Simulation summary

With r2SCAN on HSE06 geometries, we obtain for Mg on Hf's site next to W on Hf's site in HfZrO4 (Pc) (polar orthorhombic phase, Hf and Zr in alternate (001) planes, charge -1, spin 1/2, about C1 symmetry, nucleus: O with 1 W at 1.92 Å and 2 Zr at 2.11 to 2.19 Å, 1.92 Å from the atom with the most spin) (remark: the sign means little, as η is near 1) a nuclear quadrupole coupling constant of ¹⁷O of 2.45 MHz.

Calculations on gaseous PMe (name: methylphosphorus) with binary-encounter-Bethe (BEB) theory on G0W0 levels//ωB97X-D3(BJ) (remark: this method missed its lab check) yield a peak total electron-impact ionisation cross-section of 7.24 Å².

Calculations on RuF₅(ads) → RuF₄(ads) + F(ads) on Ru(0001) at a F precoverage of 11.8 nm⁻² (surface cell area 1.02 nm²) with harmonic transition-state theory on optB88-vdW//rev-vdW-DF2 (remark: the same calculation in rev-vdW-DF2 missed its lab check on clean surfaces' barriers; an adsorbed state may be short-lived; the barrier may be too high, as the path starts above the reactants' lowest state; may be too fast, as any rise to the separated fragments isn't counted) yield a log10(k<sub>f</sub>/s⁻¹) at 200 °C of 5.6, a log10(k<sub>f</sub>/s⁻¹) at 300 °C of 7.1 and a log10(k<sub>f</sub>/s⁻¹) at 400 °C of 8.2.

Calculations on randomly distributed Al vacancies in cubic RuAl (Pm-3m) (2.8 per 100 lattice sites, i.e. 6% of the Al sublattice, ferromagnetic initialization) with r2SCAN on PBEsol geometries (remark: this functional tends to overestimate metals' moments; relaxed without spin) yield a density of states at the Fermi level of 0.78 states/(eV atom).

With r2SCAN+rVV10, we obtain for an O atom (in a molecule with no bond to the surface; bonded to H and C; accepting an H bond from O, donating an H bond to O) of intact adsorbed BuOH on trimethylsilylated α-cristobalite SiO<sub>2</sub>(101) (2.4 OSiMe3/nm², 2.4 OH/nm²) (θ = 0.61 nm⁻²) (remark: one of several forms of this termination) a bond length d(O-H) of 0.97 Å, a bond length d(O-C) of 1.44 Å, a H···acceptor distance of the hydrogen bond accepted from O of 1.68 Å, a H···acceptor distance of the hydrogen bond donated to O of 1.99 Å and a z coordinate relative to the highest non-hydrogen atom of the slab without adsorbate of -1.9 Å.

Calculations on the reaction Al(EtCp)Cl* → Al(EtCp)* + Cl* on Al-terminated NiAl(100) with optB88-vdW//rev-vdW-DF2 (remark: the same calculation in rev-vdW-DF2 missed its lab check; an adsorbate's ring lies on the surface, and has nearly left its metal) yield an activation energy from the adsorbed reactant of 0.44 eV.

With PBEsol ΔSCF on r2SCAN+rVV10 geometries, we obtain for a surface Al atom (bonded to 3 N, and to Cl of the adsorbate; 1.8 Å below the adsorbate-free surface's top heavy atom; one of 2 alike) beside intact adsorbed BCl3 on AlN(0001) with 75% F coverage relative to the top-layer Al sites (θ = 1.00 nm⁻²) (remark: its lab check passed, but had no case like this; the slab has an unscreened polarization field; the slab's own field lowers the top's lines by roughly 0.55 eV against the substrate's; its calibration, in a metal, may not carry over; a bond of the surface opens) a binding energy E<sub>b</sub> of the aluminum 2p3/2 level with respect to the vacuum level of the surface without adsorbates (calibrated to one measured line) of 80.13 eV.

With HSE, we obtain for a regular Si-Si bond with added 2 F near the interface of SiO2 on relaxed Si0.5Ge0.5(001) (0.7 Å deep in Si<sub>0.5</sub>Ge<sub>0.5</sub>, measured from interface 2) (remark: one site in one model; not checked against measurements) a binding energy (positive if bound) relative to 2 separate atoms of interstitial F 8.8 Å into the Si0.5Ge0.5 (Fermi level at the VBM of Si0.5Ge0.5) of 2.86 eV, a binding energy (positive if bound) relative to 2 separate atoms of interstitial F 8.8 Å into the Si0.5Ge0.5 (Fermi level at mid-gap of Si0.5Ge0.5) of 3.79 eV and a binding energy (positive if bound) relative to 2 separate atoms of interstitial F 8.8 Å into the Si0.5Ge0.5 (Fermi level at the CBM of Si0.5Ge0.5) of 2.94 eV.

Calculations on an O atom (bonded to 2 Ga and 1 Zn; 2.04 Å from the defect) at interstitial H (charge +1; as a hydroxyl; nearest metals Ga at 2.3 Å, Ga at 2.4 Å, Zn at 2.5 Å, Zn at 2.9 Å and Ga at 3.1 Å) in a-InGaZnO (In:Ga:Zn = 1:3:2) with r²SCAN (remark: such values missed their lab check; a learned potential made the glass; includes a lasting rearrangement of the glass) yield a ¹⁷O quadrupole coupling constant (C_Q) of 4.70 MHz and a η (EFG) of 0.42.

Calculations on the reaction TiCl4 → TiCl3* + Cl* (dissociative adsorption) on bare Cu2O(111) (simulation cell of area 1.24 nm²) with rev-vdW-DF2//r2SCAN+rVV10 (remark: not checked against measurements; other bonds change too) yield an E<sub>rxn</sub> of the product vs. separated reactants of -2.40 eV.

Calculations on polar orthorhombic (Pca21) HfO2 with Ti on 12.5% of the cation sites ((001) film at +2% biaxial strain, one quasi-random Hf28Ti4O64 cell, lowest unconstrained path found for polarization reversal in 32 formula units) with LDA (remark: not checked against measurements; the path passes a structure below both polar states; its saddle is one of uniform reversal) yield a barrier height for polarization switching of 3.4 meV per formula unit.

Calculations on a shorted capacitor of tetragonal (P4mm) PbTiO3 (001) on SrO-ended SrRuO3(001) and under Pd(001) (17 cation planes thick, ending in TiO2, cubic perovskite SrRuO3 and fcc Pd strained to fit the film, abrupt single-domain model) with r2SCAN+rVV10 (remark: not checked against measurements; carriers spilled into the film in r2SCAN+rVV10, so barriers and fields reflect a pinned band edge, not the interface) yield a first-order estimate of the voltage applied to the top electrode for equal stability of both polarities of -0.39 V.

With RPBE on r2SCAN geometries, we obtain for vacancy-assisted silicon migration in hexagonal Ta<sub>2</sub>AlC (P6<sub>3</sub>/mmc) (occupying the Al lattice site, associated with a missing Al atom) (remark: not checked against measurements; activation energies built on it missed their lab check) a migration barrier within the (001) plane of 0.70 eV and a maximum saddle-point energy of the dopant-moving jumps, with the lowest dopant–vacancy pair as zero of 0.48 eV.

Calculations on the etch step *HfF5 + HF(g) → *HfF5-F + H (on 1 O) (HF splitting its H-F bond) on non-crystalline HfO<sub>2</sub> with 6.7 F atoms per square nanometre (at a site where one Hf atom starts bonded to F at 1.89, F at 2.06, F at 2.09, F at 2.15, F at 2.16, O at 1.96 Å, 1.19 nm² cell) with transition-state theory on HSE06-D3(BJ)//r2SCAN+rVV10 (remark: not checked against measurements; one patch of a glass that a learned potential made; one site of one small amorphous model; the surface is metastable, as it has a lower form) yield a log10 of the reaction rate per free site (s⁻¹) from the gas at 1 Torr and 25 °C of 5.0, a log10 of the reaction rate per free site (s⁻¹) from the gas at 1 Torr and 250 °C of 3.8, a log10 of the reaction rate per free site (s⁻¹) from the gas at 1 Torr and 600 °C of 3.2, a common logarithm of the elementary-step rate constant in s⁻¹ at 25 °C, referenced to the adsorbed state of 8.6, a common logarithm of the elementary-step rate constant in s⁻¹ at 250 °C, referenced to the adsorbed state of 10.1 and a common logarithm of the elementary-step rate constant in s⁻¹ at 600 °C, referenced to the adsorbed state of 10.9.

With HSE06 ΔSCF, we obtain for an O atom (bonded to 2 Al at 1.74 to 1.78 Å with an angle of 121°; 2.4 Å from the defect's centre; 0.4 Å into the amorphous In3GaZn2O8 from the interface) at C on O's site with added H (charge +5; 0.7 Å into the amorphous In3GaZn2O8 from the interface) in a stack of amorphous In<sub>3</sub>GaZn<sub>2</sub>O<sub>8</sub> capped with amorphous Al<sub>2</sub>O<sub>3</sub> (remark: atoms' shifts narrowly missed their lab check; one small model of the interface; includes a wider rearrangement of the stack; an unsure alignment; atoms move off their sites) a change in the same atom's O 1s binding energy on introducing the defect of -0.79 eV.

With LAK on r2SCAN geometries, we obtain for a Ga atom (bonded to 4 O; 3.53 Å from the defect) at interstitial H (charge +1; as a hydroxyl; nearest metals Ga at 2.4 Å, In at 2.7 Å, Ga at 3.0 Å, Zn at 3.1 Å and Ga at 3.4 Å) in a-InGaZnO (In:Ga:Zn = 1:4:1) (remark: such values missed their lab check; a learned potential made the glass) a nuclear quadrupole coupling constant C_Q of ⁷¹Ga of 31.6 MHz.